DFT results

Formula & Symmetry & Functional & Result \\
\hline
InAg2Se3 & Fdd2, #43 & r²SCAN+rVV10 & field gradient Vzz (In) -3.13 ×10²¹ V/m²; field gradient's asymmetry (In) 0.68; quadrupole coupling size (In) 58.5 MHz; highest NQR line (In) 9.37 MHz \\
ZnSrC & C2/m, #12 & hybrid DFT (HSE06) & calculated band gap 0.0 eV \\
Ga4AgPdSc2 & Amm2, #38 & DFT (r2SCAN) & plasma frequency 3.33 eV; rms Fermi velocity 5.14 ×10⁵ m/s; resistivity times mean free path 25.7 ×10⁻¹⁶ Ω m²; lowest plasma frequency 2.39 eV; highest plasma frequency 3.72 eV; resistivity times mean free path along best axis 19.8 ×10⁻¹⁶ Ω m² \\
Zn4CuZr5 & P4/mmm, #123 & DFT (r2SCAN) & interband ε2 (0.5 eV) 54; interband ε2 (0.75 eV) 41; interband ε2 (1 eV) 30; interband ε2 (1.25 eV) 25; interband ε2 (1.5 eV) 23; interband ε2 (2 eV) 25 \\
Zn3Ti2Zr4C3 & C2/c, #15 & DFT (r2SCAN) & resistivity times mean free path along worst axis 48.6 ×10⁻¹⁶ Ω m² \\
VN2F4 & P2/m, #10 & r²SCAN+U+rVV10 & net moment 0.1 μB/atom \\
Hf3SrAs4 & P6_3/mmc, #194 & DFT (r2SCAN) & states at Fermi level with spin-orbit coupling 0.29 per eV per atom \\
C15 Co2Ti & - & DFT (r2SCAN) & permittivity at 633 nm (ε1) -7.6; permittivity at 633 nm (ε2) 25 \\
Sr2BiMnS5 & Cmc21 & DFT (r2SCAN) & calculated least direct gap 0.25 eV; calculated band gap with spin-orbit coupling 0.18 eV \\
In2FeTe4 & I-4, #82 & r²SCAN+rVV10 & mean Bader basin volume (Fe) 16.7 Å³; mean Bader basin volume (In) 24.4 Å³; mean Bader basin volume (Te) 42.1 Å³ \\
C14H16B2F4N4 & P21/c & r²SCAN+rVV10 & energy above hull 170 meV/atom; cohesive energy 5.03 eV/atom; density 1.58 g/cm³ \\
NpCuFrSe3 & Cmcm, #63 & r²SCAN+rVV10 & band centre from the valence band top (filled shells, Se 4p) -2.30 eV \\
LaTlCs2Br6 & P2_1/c, #14 & r²SCAN+rVV10 & field gradient Vzz (La) 2.39 ×10²¹ V/m²; field gradient's asymmetry (La) 0.53; quadrupole coupling size (La) 11.9 MHz; highest NQR line (La) 2.48 MHz \\
Bi4GaPd15 & P4/mmm, #123 & DFT (r2SCAN) & interband ε2 (3 eV) 12; interband ε2 (5 eV) 7.1 \\
FeTlI3 & Pnma, #62 & r²SCAN+U+rVV10 & bulk modulus 24 GPa \\
MgPbTl2O6 & R3, #146 & DFT (r2SCAN) & field gradient Vzz (Pb) 5.09 ×10²¹ V/m²; field gradient's asymmetry (Pb) 0.00; field gradient Vzz (Mg) 0.28 ×10²¹ V/m²; field gradient's asymmetry (Mg) 0.00; quadrupole coupling size (Mg) 1.34 MHz; highest NQR line (Mg) 0.402 MHz \\
AlSO2Cl3 & P-1, #2 & r²SCAN+rVV10 & mean Bader basin volume (Al) 4.1 Å³; mean Bader basin volume (S) 13.5 Å³; mean Bader basin volume (Cl) 34.2 Å³; mean Bader basin volume (O) 16.2 Å³ \\
Ga2PtPdBa & I-4m2, #119 & DFT (r2SCAN) & energy of formation -0.8 eV/atom \\
NbZr4Te4 & I4/m, #87 & DFT (r2SCAN) & electrons per atom (filled shells, Zr 4d) 3.3; band centre from the Fermi level (filled shells, Zr 4d) -2.19 eV; electrons per atom (filled shells, Nb 4d) 4.4; band centre from the Fermi level (filled shells, Nb 4d) -1.66 eV; electrons per atom (filled shells, Te 5s) 1.7; band centre from the Fermi level (filled shells, Te 5s) -12.33 eV \\
SrSnCl4 & I-4m2 & r²SCAN+rVV10 & energy of formation -2.0 eV/atom \\
PtRh4B2 & Ima2, #46 & DFT (r2SCAN) & interband ε2 (3 eV) 13; interband ε2 (5 eV) 7.9 \\
Cu2MnZr8P12O48 & P-1, #2 & r²SCAN+U & electrons per atom (filled shells, Cu 3d) 9.7; band centre from the valence band top (filled shells, Cu 3d) -0.48 eV; electrons per atom (filled shells, Mn 3d) 5.1; band centre from the valence band top (filled shells, Mn 3d) -4.28 eV; electrons per atom (filled shells, Zr 4d) 1.7; band centre from the valence band top (filled shells, Zr 4d) -5.94 eV \\
KEuHgBi & F-43m & r²SCAN + SOC & spin magnetisation 0.64 T \\
PtRuHfMg & F-43m, #216 & DFT (r2SCAN) & nearest neighbours (Hf–Ru) 2.76 Å; nearest neighbours (Mg–Pt) 2.76 Å; nearest neighbours (Mg–Ru) 2.76 Å \\